Calculated properties

We ran GW (G0W0 from PBE) on RbMgAuTe2 (Cmme) and found that its calculated minimum direct band gap is 3.161 eV. When Cs2Ga2As2O (C2/m) is calculated with mTASK, the calculated minimum direct band gap is 1.938 eV.